Calculated properties

When Au on Si's site next to B on Si's site in diamond cubic Si in Fd-3m (in its lowest form at each charge) is calculated with HSE06 (remark: a charge isn't stable at this strain), the ΔE_f at -2% biaxial strain in the (001) plane, lowest-energy defect orientation, q = +1, E_F = E_VBM is -305 meV and the ΔE_f at +2% biaxial strain in the (001) plane, lowest-energy defect orientation, q = +1, E_F = E_VBM is 287 meV.
When a bilayer of GaSe-type GaInS2 (S-Ga-In-S from the bottom) on GaSe in AbbA BccB stacking (sites labeled bottom to top, uppercase for anions and lowercase for cations, strained to the same lattice parameter) is calculated with optB86b-vdW (remark: not checked against measurements), the Δφ (electrostatic potential in vacuum, above minus below) is -376.6 mV, the ω_shear (rigid layers) is 14.9 1/cm and the rigid-layer breathing mode frequency is 26.4 1/cm.
We ran transition-state theory on r2SCAN+rVV10 on one H2O molecule in non-crystalline LaAlO3 (bottleneck of one cell, d(center–nearest atom) = 1.14 Å in the unperturbed host, guest–host d_min = 1.40 Å for H···O) (remark: not checked against measurements; a learned potential made the glass; bonds of the glass change; may hold only below about 10^-5 Pa; for the intact gas, which may also react with the glass; the gas reacts beyond the saddle; one of the path's saddles is unconfirmed, so the barrier may be too low; a lower path may be missing; uncertain by an order of magnitude or more; a real film may be far more permeable) and found that its decimal logarithm of the permeability P (mol m⁻¹ s⁻¹ Pa⁻¹) of that simulation cell in the dilute-gas limit at 25 °C is -43.0.
We ran HSE06 on S on O's site next to Zr on Si's site in α-quartz SiO2 in P3221 (charge +1, spin 1/2, about C1 symmetry) and found that its integrated spin density summed over all O sites is 0.13 electrons, its integrated spin density summed over all S sites is 0.87 electrons, its integrated spin density summed over all Si sites is 0.01 electrons and its integrated spin density summed over all Zr sites is -0.01 electrons.
When the O_{N}–V_{N} pair in β-Si3N4 (first N site 3-coordinate by Si, mean 1.73 Å, second N site 3-coordinate by Si, mean 1.74 Å, spin-only moments 1 μB (charge +1) and 0 μB (charge 0)) is calculated with DD-r2SCAN (remark: one charge is never the lowest (negative U); such barriers missed their lab check, and real ones can be far lower), the classical h⁺ capture barrier (CCD curve crossing, q_initial = 0) is 0.48 eV and the Marcus-theory energy barrier to hole capture, initial charge 0 is 0.31 eV.
When the gas-phase dissociative electron attachment e⁻ + PCl2(OSiMe3) → PCl(OSiMe3)⁻ + Cl is calculated with CCSD(T)//ωB97X-D3(BJ) (remark: not checked against measurements), the thermochemical threshold at 0 K is 2.42 eV.
We ran r2SCAN on HSE06 geometries on the Ca_{Al}–Ga_{Al} pair in 2H-AlN (charge +1, spin 1, about C1 symmetry, nucleus: Ga with 4 N at 1.92 to 1.95 Å, part of the defect, 1.95 Å from the atom with the most spin) and found that its C_Q(⁶⁹Ga) is 19.4 MHz and its spin-up minus spin-down electron count in the atom's Voronoi cell is -0.006 electrons.
When an O atom (bonded to 2 In and 2 Ga at 1.82 to 2.53 Å) in amorphous oxide of In and Ga in the atomic ratio 2:1 (quenched sample no. 6, free of defects) is calculated with HSE06 on r2SCAN geometries (remark: such values missed their lab check; a learned potential made the glass), the ¹⁷O QCC (C_Q) is -3.16 MHz.
We ran r2SCAN+rVV10 on the reaction Al(OiPr)* + 2 F* → Al vacancy + AlF2(OiPr)(g) at a top Al atom (originally bonded to 3 F and 3 O) on F-terminated α-Al2O3(0001) (10.2 F/nm²) (for a reconstructed variant of the surface, lateral cell area 1.37 nm²) (remark: not checked against measurements; the surface has many rebuilt forms, and lower ones may exist) and found that its energy change on desorption of the etch product is 5.94 eV.
We ran rev-vdW-DF2 on the reaction HfH(cyclo[CCHCHCHCH])Cp(NH)Cl* → HfH(cyclo[CCHCHCHCH])CpCl* + NH* on Hf/N-terminated HfN(100) (remark: this method missed its lab check; the barrier may be too low, as DFT didn't follow the whole path) and found that its E_a from the adsorbed reactant is 2.06 eV.
We ran PBEsol on diffusion of Hf along the coincidence interface between Rh(111) and Ti-terminated TiN(111) (16:13 coincidence cell, rotation angle 13.9°, TiN strained by -0.4% and -0.4%) (remark: the same calculation in r2SCAN missed its lab check; an idealized interface; metastable, as the host can rebuild around the defect) and found that its E(Hf_Rh + V_Rh pair) − E(most stable Hf state there) is 1.50 eV.
We ran r²SCAN on an O atom (bonded to 4 In; 3.47 Å from the defect) at interstitial H (charge -1; as a hydroxyl; nearest metals In at 2.6 Å, In at 2.6 Å, In at 2.9 Å, In at 3.2 Å and In at 3.5 Å) in amorphous oxide of In and Ga in the atomic ratio 3:1 (remark: such values missed their lab check; a learned potential made the glass; metals trap two of the electrons, and in HSE06 such forms are almost never as stable as charge +1) and found that its ¹⁷O QCC (C_Q) is -2.27 MHz and its asymmetry parameter of the nuclear quadrupole interaction is 0.45.